Simulation summary

gas-phase abstraction Ru(cod)(CO)3 + H → Ru(cyclo[CH2CH2CHCHCH2CHCHCH])(CO)3 + H2, cod: 1,5-cyclooctadiene / ωB97M-V//ωB97X-D3(BJ) (remark: this method missed its lab check on transition metals' reaction enthalpies) / enthalpy change of the reaction at 298 K: -78.4 kJ mol⁻¹ / molar Gibbs energy change on reaction at 100 °C and a pressure of 1 bar: -87.7 kJ mol⁻¹ / molar Gibbs energy change on reaction at 200 °C and a pressure of 1 bar: -90.3 kJ mol⁻¹ / molar Gibbs energy change on reaction at 300 °C and a pressure of 1 bar: -93.0 kJ mol⁻¹ / molar Gibbs energy change on reaction at 400 °C and a pressure of 1 bar: -95.7 kJ mol⁻¹
Ga-Zn-O in the amorphous phase (Ga:Zn at. ratio 5:1), O atom (bonded to 3 Ga; 3.75 Å from the defect) at an O vacancy with one H 2.2 Å away (charge -1; as H on metal; the missing O was bonded to 2 Ga and 1 Zn; the metals nearest to the vacant site are Ga at 1.6 Å, Ga at 1.7 Å, Zn at 2.4 Å, Ga at 3.0 Å and Ga at 3.1 Å) / LAK on r²SCAN geometries (remark: such values missed their lab check; a learned potential made the glass; metals trap two of the electrons) / oxygen-17 quadrupolar coupling C_Q: 4.93 MHz
Al3InP4 in P-43m, Bi_P defect, ordered alloy / DFT (r2SCAN) / minimum Bi–Al interatomic distance in charge state +1: 2.67 angstrom / Bi dopant offset from the lattice site at q = +1: 0.09 angstrom
diamond-cubic Ge in Fd-3m, vanadium (V, which isn't a vacancy) on Ge's site, at the measured lattice, charge -1, spin 1, about Td symmetry, nucleus: V with 4 Ge at 2.46 to 2.47 Å, part of the defect and with the most spin / PBEsol on HSE06 geometries (remark: not checked against measurements) / ⁵¹V nuclear quadrupole coupling constant (NQCC): 0.00 MHz
an extra O atom in amorphous Ti47N33O20, in one cell, at the highest saddle of the easiest endless path, with nearby atoms Ti 1.79, Ti 2.11, Ti 2.13 Å away, without zero-point energy / DFT (r2SCAN) (remark: not checked against measurements; exchange with the host's own atoms wasn't searched, and may be easier; for H in metallic glasses such barriers are mostly above the measured ones; a learned potential made the glass) / permeation activation energy (per atom, referenced to gas-phase triplet O2): -1.94 eV / diffusivity activation energy (E_a): 2.91 eV
H interstitial defect in amorphous SnO2, average for O sites with 3 Sn nearest neighbors / DFT (r2SCAN) (remark: a learned potential made the glass; not checked against measurements) / energy referenced to the average over O sites, charge +1: 0.08 eV
shorted parallel-plate capacitor made of (0001)-oriented WZ Zn0.67Mg0.33O and (111)-oriented, zirconium-terminated ZrN electrodes, 8 cation planes thick, ordered alloy with zigzag chains of the rarer cation, rock-salt ZrN strained to fit the film, single domain, at the interface that the polarization points away from / r²SCAN+rVV10 (remark: not checked against measurements; an interface reacted) / interlayer spacing between the last cation layer of the film and the first electrode layer: 3.22 angstrom / out-of-plane buckling of the electrode's atomic layer adjacent to the film: 0.02 angstrom / net Bader charge on the half of the electrode adjacent to the interface: 13.02 e/nm² / avg. Bader charge, outermost film O: -1.42 e / max. height of film O above the film's terminating cation layer: 2.15 angstrom
gas-phase dissociative ionization e⁻ + Cr(CO)5(CNMe) → Cr(CO)5 + CNMe⁺ + 2 e⁻, CNMe: methyl isocyanide / PBE0-D3(BJ)//ωB97X-D3(BJ) / thermochemical threshold at 0 K: 13.22 eV
wurtzite AlN, Hf_Al defect, charge 0, spin 1/2, about Cs symmetry, nucleus: Al with 4 N at 1.87 to 1.90 Å, 5.33 Å from the atom with the most spin, mean of 2 alike / r²SCAN on HSE06 geometries / e²qQ/h of ²⁷Al: 2.19 MHz / Voronoi spin population of the atom: 0.008 electrons
Cl-doped wurtzite CdSe (P6₃mc) with 6.25% of the Se sites replaced by Cl (1.1×10²¹ cm⁻³), periodic impurity array (q = 0), undoped r2SCAN+rVV10 latt. params., w/o SOC / HSE06 on r²SCAN geometries (remark: not checked against measurements) / electron Fermi energy (E_F − E_c) from the unperturbed host band structure at the same carrier concentration: 1.535 eV / g(E_F) of the undoped host in the rigid-band model at equal electron concentration: 2e+21 per eV per cm³
Ru(10-10) with 6.5 Cl per nm² on its terrace, etch step *RuO3 + *Cl → RuO3Cl(g) (the Ru is an adatom, and takes Cl from the terrace), 0.92 nm² cell / RPBE//r²SCAN+rVV10 (remark: not checked against measurements; its electronic state is in doubt; r2SCAN+rVV10's magnetism here may be an artefact; the open-shell product is less sure) / overall reaction energy to the desorbed products: 2.64 eV / product desorption energy: 2.95 eV / desorption energy of the gas-phase product from its most stable adsorbed configuration found: 3.16 eV
4H-SiC in P63mc, Si on C's site next to Si on C's site, 4H polytype, charge +2, Cs symmetry, local vibrational mode: the 3rd highest of 3, in a phonon gap / DFT (r2SCAN) / fraction of the mode's kinetic energy localized on the defect's Si atom: 0.36 / fraction of the mode's kinetic energy on one Si atom 2.18 Å from the defect Si (larger fraction of 2 such atoms): 0.23 / fraction of the mode's kinetic energy on a Si atom 2.18 Å from the defect Si (smaller fraction of 2 such atoms): 0.14 / modal kinetic energy fraction (one Si at 2.52 Å from the defect Si): 0.06 / mode KE fraction on one nearby Si: 0.05 / angle of the mode eigenvector to the crystallographic c axis at the defect's silicon atom: 45 deg
reaction ScCp3* + H* → ScCp2* + CpH* on Sc/Si-terminated ScSi(010) (axes c < a < b) / rev-vdW-DF2 (remark: this method missed its lab check; an adsorbate's ring lies on the surface, and has nearly left its metal; the barrier may be far too high, as the path may not begin at the reactant's lowest pose; only an estimate, as no saddle converged) / energy barrier measured from the isolated adsorbed reactants: 0.88 eV
m-HfO2, nearest-neighbor Lu_Hf–W_Hf pair, most favourable atomic arrangement for each defect charge / DD-r²SCAN (remark: the supercell may bias an open shell's anisotropy; not checked against measurements) / P_min (q = 0), lowest principal value of the elastic dipole tensor P_ij (P > 0 for expansion): -0.3 eV / intermediate eigenvalue of the elastic dipole tensor in charge state 0 (positive for lattice expansion): 0.4 eV / highest principal component of the elastic dipole tensor, P_max (charge state 0, positive for expansion of the host): 0.9 eV
ZnTe in F-43m, vacancy of Te next to a vacancy of Zn, in its lowest form at each charge / hybrid DFT (HSE06) (remark: not checked against measurements) / relaxation volume ΔV_rel of the -2 charge state, Fermi energy at the valence band edge: -30.8 Å^3 / defect relaxation volume in charge state -2 at E_F = E_CBM: -65.8 Å^3 / min. slope of formation energy vs. (001) biaxial tensile strain across orientational variants of the defect, q = -2, E_F = VBM: 62 meV/% / maximum dE_f/dε over defect orientations for biaxial tensile strain in the (001) plane, q = -2, E_F at the VBM: 130 meV/% / rate of change of the formation energy with uniaxial-stress tensile strain along [110], q = -2, Fermi energy at the valence band edge, lowest value over orientations: 21 meV/% / max. dE_f/dε over orientations (uniaxial stress ∥ [110], tensile ε > 0, q = -2, E_F = E_VBM): 96 meV/%
Ga-Zn-O in the amorphous phase (Ga:Zn at. ratio 2:1), O atom (bonded to 2 Ga and 1 Zn at 1.83 to 1.96 Å), pristine structure from quench run 6 / LAK on r²SCAN geometries (remark: such values missed their lab check; a learned potential made the glass) / oxygen-17 quadrupolar coupling C_Q: 4.85 MHz